Computed values

According to r2SCAN, epsilon-VO(PO4) (Cc) has a Fröhlich coupling constant α for electrons of 3.15, a binding energy of the electron polaron of 299 meV, a polaronic electron mass of 5.1 m_e and an average LO phonon energy of 91 meV.
At the r2SCAN+rVV10 and r2SCAN level, InGaAlSb3 (Imm2) shows a Fröhlich coupling constant α for electrons of 0.044, a binding energy of the electron polaron of 1.1 meV, a polaronic electron mass of 0.055 m_e, an α_h of 0.091, a hole polaron binding energy of 2.4 meV and an average LO phonon energy of 26 meV.
At the r2SCAN+rVV10 and r2SCAN level, monoclinic PaCl5 (protactinium pentachloride) (C2/c, no. 15) shows a Fröhlich coupling constant α for electrons of 12.9 and an average LO phonon energy of 27 meV.
According to r2SCAN+rVV10 and r2SCAN, BaCu2GeSe4 (P3121) has a Fröhlich coupling constant α for electrons of 0.285, a binding energy of the electron polaron of 5.8 meV, a polaronic electron mass of 0.13 m_e, an α_h of 0.621, a hole polaron binding energy of 13 meV and a hole effective mass including the polaron correction of 0.66 m_e.
At the r2SCAN+rVV10 and r2SCAN level, triclinic MgGaAlTe2Se2 (P1, no. 1) shows a Fröhlich coupling constant α for electrons of 0.633, a binding energy of the electron polaron of 21 meV, a polaronic electron mass of 0.46 m_e, an α_h of 1.06, a hole polaron binding energy of 35 meV and a hole effective mass including the polaron correction of 1.1 m_e.
According to r2SCAN, monoclinic La4Al2O9 (P21/c, no. 14) has a Fröhlich coupling constant α for electrons of 2.59, a binding energy of the electron polaron of 158 meV, a polaronic electron mass of 1.0 m_e and an average LO phonon energy of 59 meV.
According to r2SCAN, IrSiS (P21) has a Fröhlich coupling constant α for electrons of 0.426, a binding energy of the electron polaron of 19 meV, a polaronic electron mass of 1.7 m_e and an average LO phonon energy of 44 meV.
At the r2SCAN+rVV10 and r2SCAN level, kaolinite Al2Si2O5(OH)4 shows a Fröhlich coupling constant α for electrons of 2.05, a binding energy of the electron polaron of 188 meV, a polaronic electron mass of 0.72 m_e and an average LO phonon energy of 89 meV.